According to CCSD(T)//ωB97X-D3(BJ), the gas-phase ion-pair formation e⁻ + AsH2(OEt) → AsH(OEt)⁺ + H⁻ + e⁻ (remark: not checked against measurements) has a thermochemical threshold at 0 K of 10.03 eV.

At the r²SCAN-D4//ωB97X-D3(BJ) level, the gas-phase dissociative ionization e⁻ + WO2(OH)(OtBu) → WO2(OtBu)⁺ + OH + 2 e⁻ (remark: not checked against measurements) shows a thermochemical threshold at 0 K of 13.43 eV.

At the PBE0-D3(BJ)//ωB97X-D3(BJ) level, the gas-phase dissociative electron attachment e⁻ + Ga(OMe)3 → Ga(OMe)2⁻ + OCH3 (remark: not checked against measurements) shows a thermochemical threshold at 0 K of 1.34 eV.

At the r²SCAN-D4//ωB97X-D3(BJ) level, the gas-phase ion-pair formation e⁻ + Al(OEt)2 → Al(OEt)⁺ + OEt⁻ + e⁻ (remark: not checked against measurements) shows a thermochemical threshold at 0 K of 9.67 eV.

According to ωB97M-V//ωB97X-D3(BJ), the gas-phase dissociative ionization e⁻ + VO(OiPr) → V(OiPr) + O⁺ + 2 e⁻ (remark: not checked against measurements) has a thermochemical threshold at 0 K of 20.15 eV.

According to PBE0-D3(BJ)//ωB97X-D3(BJ), the IrH⁻ + CO⁺ ion-pair channel of gas-phase IrH(CO) under electron impact (remark: not checked against measurements) has a thermochemical threshold at 0 K of 15.34 eV.

According to PBE0-D3(BJ)//ωB97X-D3(BJ), the gas-phase dissociative electron attachment e⁻ + HfCp(NMe2)2 → HfCp(NMe2) + NMe2⁻ (remark: not checked against measurements) has a thermochemical threshold at 0 K of 3.50 eV.

According to CCSD(T)//ωB97X-D3(BJ), dissociative electron attachment to gas-phase AsClBr yielding AsBr⁻ + Cl (remark: not checked against measurements) has a thermochemical threshold at 0 K of 1.65 eV.

At the CCSD(T)//ωB97X-D3(BJ) level, the gas-phase dissociative electron attachment e⁻ + Nb(NMe2) → Nb⁻ + NMe2 (remark: not checked against measurements; an atom's spin-orbit lowering may be too small) shows a thermochemical threshold at 0 K of 2.72 eV.

According to B2GP-PLYP-D3(BJ)//ωB97X-D3(BJ), Cl⁻ production by DEA to gas-phase SF4Cl with SF4 as the neutral fragment (remark: not checked against measurements) has a thermochemical threshold at 0 K of -3.36 eV.

At the ωB97M-V//ωB97X-D3(BJ) level, the gas-phase ion-pair process e⁻ + VO(NH2)3 → VO(NH2)2⁺ + NH2⁻ + e⁻ (remark: not checked against measurements) shows a thermochemical threshold at 0 K of 10.26 eV.

At the r²SCAN-D4//ωB97X-D3(BJ) level, the gas-phase ion-pair formation e⁻ + TiCl4(OMe2) → TiCl3(OMe2)⁺ + Cl⁻ + e⁻ (remark: not checked against measurements) shows a thermochemical threshold at 0 K of 6.75 eV.